Simulation summary

PET-OMAD-S (machine-learned potential) predicts that the (010) surface of Nb2C in Pnma (7.7 Å film) has an E_surf of 3.10 J/m^2.

r²SCAN+D3(BJ) gives Si substituting for Se in stannite Cu2ZnGeSe4 in I-42m (1 in 16) a substitution energy of 2.35 eV.

DFT-HSE06 predicts that V_N^0 (next to 3 Al and 2 Sc) in ScAl2N3 in P-6m2 (48-site supercell, all Δμ = 0 relative to the elemental phases) (remark: doubtful: it includes the strain energy of another functional's geometry) has a formation energy E_f of 4.96 eV.

rMS-RPBEl gives V_Ag^0 (site 2 of 2) in PdAuAg6 in P-6m2 (24-atom host supercell) a density of electronic states g(E) within roughly 0.4 eV on either side of the Fermi level of 0.299 states/eV per atom.

rMS-RPBEl gives In substituting for Al in RuCu3Al4 in P4/mmm (1 in 16) a density of electronic states g(E) within roughly 0.4 eV on either side of the Fermi level of 0.338 states/eV per atom.

DFT-PBEsol predicts that BaIr2BP in I4mm has a density of electronic states g(E) within roughly 0.4 eV on either side of the Fermi level of 0.274 states/eV per atom.

r²SCAN+SOC predicts that the (110) surface of Heusler ScCu2Ga in Fm-3m (4.3 Å film) has a density of electronic states g(E) within roughly 0.2 eV on either side of the Fermi level of 0.452 states/eV per atom.

r²SCAN+D3(BJ)-ATM predicts that the (10-10) surface of MgRh3In2 in P-3m1 (3.9 Å film) has a density of electronic states g(E) within roughly 0.2 eV on either side of the Fermi level of 0.825 states/eV per atom.